1. amorphous InGaZnO_x (In/Ga/Zn molar ratio 5/1/6), H atom (of a hydroxyl; nearest O at 0.983 and 1.79 Å; its O has In at 2.06 Å (which has 6 O), In at 2.42 Å (5 O)) at interstitial H (charge +1; as a hydroxyl; nearest metals Ga at 2.4 Å, In at 2.6 Å, Zn at 2.9 Å, In at 3.1 Å and In at 3.2 Å): HSE06 on r2SCAN geometries (remark: such values missed their lab check, which had only other elements; a learned potential made the glass) ²H quadrupole coupling constant C_Q 0.236 MHz, electric-field-gradient (EFG) asymmetry η 0.08
2. cubic La2O3 [Ia-3], Ag in an interstitial position (Ag(i)): r²SCAN (remark: this charge state isn't settled) nearest-neighbor Ag-O distance (charge state +3) 2.07 angstrom
3. the aqueous cleavage of the B-O bond of B(OH)2-OSi(OH)3 (a cluster model of borosilicate glass) by HF2⁻, 1 further explicit water, etchant at 1 mol/L, associative path: PBE0-D3(BJ)/SMD//B3LYP-D4 (remark: this method missed its lab check; with so few waters the separated reactants lie too high, so the etchant seems too reactive) Gibbs energy change ΔG for forming the prereaction complex from the separated reactants at 25 °C -2.5 kJ/mol, first transition-state free energy with respect to infinitely separated reactants (boron–fluorine bond formation and hydrogen transfer, 25 °C) 34.9 kJ/mol, ΔG of the adduct intermediate with respect to the separate reactants at 25 °C -0.6 kJ/mol, G(TS2) − G(separated reactants) for B–O bond breaking with H transfer at 25 °C 48.3 kJ/mol, relative free energy of the product complex (PC) at 25 °C, with the sum of the isolated reactants set to zero -18.5 kJ/mol
4. bare InAs(110), etch step *InBr2 + Br2(g) → *InBr2-Br + Br (on 1 As), where Br is shared with In (Br2 splitting its Br-Br bond; once the site has reacted with 2 Br2), 1.57 nm² cell: r2SCAN+rVV10 (remark: not checked against measurements; a higher saddle may lie on the way; a lower path may exist; the saddle covers only a later part of the step; the saddle covers only part of the step; the saddle may be that of another motion) barrier for the reverse step, starting from an intermediate 1.77 eV
5. Si on Ga's site with added H near the interface of Si3N4 on the polar faces of GaN, d = 3.3 Å into GaN, interface 1: Ga-polar GaN(0001)/Si3N4: HSE (remark: one site in one model; the passivant doesn't stay bonded at the defect) net spin magnetic moment in charge state +2 0.00 μB
6. cleavage of the Si-Si linkage in the Si cluster model SiH3-SiH3 by aqueous F⁻, 2 extra explicit H2O, [etchant] = 1 M, associative pathway: DLPNO-CCSD(T)/CBS//B3LYP-D4 plus ωB97M-V/SMD solvation (remark: this method missed its lab check) Gibbs energy change ΔG for forming the prereaction complex from the separated reactants at 25 °C 31.5 kJ/mol, ΔG_TS1 relative to the sum of the isolated reactants (Si–F bond making, T = 25 °C) 49.0 kJ/mol, ΔG for forming the first intermediate, an adduct, from the separate reactants at 25 °C 43.9 kJ/mol, Gibbs free energy change at 25 °C from the separated reactants to the second intermediate, with the bond broken and a new group bonded to the central atom 75.1 kJ/mol, free energy of the third intermediate, with the bond cleaved and a new group attached to the centre, with respect to the isolated reactants at 25 °C 73.7 kJ/mol, G_rel of the 4th TS (H transfer, 25 °C, zero at separated reactants) 74.0 kJ/mol
7. aqueous-phase scission of the germanium–silicon bond in GeH(SiH3)2-SiH3 (a molecular model for SiGe) by the NH2O⁻ ion, direct reaction in 1 M etchant without forming an adduct, 3 extra explicit solvent waters: ωB97M-V/SMD//B3LYP-D4 (remark: this method missed its lab check) electronic energy ΔE of the prereaction complex referenced to the free reactants -34.5 kJ/mol, electronic energy of intermediate IM (target bond cleaved, entering group bonded to the central atom) measured from the separated-reactant limit 55.3 kJ/mol, SCF energy of TS2 relative to the separated reactants, Ge-O bond making with H transfer 88.1 kJ/mol, electronic energy of the product complex relative to the isolated reactants -20.7 kJ/mol
8. As dangling bond (backed by two Ga and one As) with O in place of the As near the interface of Al2O3 on As-terminated GaAs(001), within GaAs at 1.2 Å from interface 2, formed by Al2O3 and the lower GaAs(001) surface terminated by arsenic: HSE (remark: one site in one model; the defect moves or rebonds away from this site) net spin magnetic moment in charge state +1 1 μB, shortest bond length of the O atom, to Al, charge state +1 1.727 angstrom, partial charge of the oxygen atom from intrinsic atomic orbitals, charge state +1 -0.85 e, largest atomic Hirshfeld spin population, on As, charge state +1 0.59 μB